Calculated properties

1. NaPrP2S6 [P2_1/c, No. 14]: hybrid DFT (HSE06) (remark: 4f levels left out) calculated band-gap energy 3.82 eV
2. Sr4HgCdSn2 [R-3m, No. 166]: DFT (r2SCAN) modulus of elasticity in shear 25 GPa, elastic modulus 60 GPa
3. BeB2CN4 [Pmn2_1, No. 31], temperature: 900: Boltzmann equation in the hybrid HSE06 average lattice thermal conductivity at 900 K from the Boltzmann transport equation (HSE06) 105.01 W/m·K, smallest eigenvalue of κ_lat (HSE06, phonon BTE, T = 900 K) 92.53 W/m·K, κL anisotropy (max/min) at 900 K from the HSE06 phonon BTE 1.25, average phonon broadening relative to mode frequency at 900 K from the BTE with the HSE06 hybrid functional 0.34 %, relative coherence contribution to the lattice thermal conductivity at 900 K (BTE, HSE06) 1.21 %
4. AlMo(BO3)2 [R-3], temperature: 300, grain: 20: r2SCAN+U four-phonon contribution to the total scattering rate of heat-carrying phonons at 300 K (BTE, r2SCAN+U) 2.1 %, r2SCAN+U BTE phonon MFP at 50% thermal conductivity accumulation at 300 K 94.6 nm
5. PbSi2O6 [P-31m]: DFT (r2SCAN) V/N 9.7 Å^3/atom
6. Hf2Zr3Ga3 [P63/mcm]: linear response in r2SCAN λep (r2SCAN) 0.77
7. Γ-Fe4Zn9: DFT (r2SCAN) maximum local magnetic moment 2.92 Bohr magnetons, net magnetization 0.69 T, absolute value of the spin polarization at EF 8 %, FM stabilisation energy against the most favourable competing order 7 meV per magnetic atom
8. NaAg3Bi2Ni4V6O24 [P-1, No. 2]: r2SCAN+U E_form -1.81 eV/atom